Computed values

We ran HSE06 at r²SCAN's lattice on the complex formed by an O self-interstitial and W replacing In (O_i–W_In) in cubic indium oxide (q = +1, point group C1) and found that its oxygen–tungsten bond distance in the defect center is 1.810 Å.